Computed values

* monoclinic Li₄Sr₃Si₂N₆ (space group #12): evGW0 calculated electronic band gap 3.99 eV
* CaP3 (space group P-1): HSE06 calculated electronic band gap 0.28 eV
* triclinic K₂Li₃TlO₄ (space group #2): r2SCAN calculated electronic band gap 2.13 eV
* Al2TiO5 (space group Cm): r2SCAN calculated electronic band gap 3.29 eV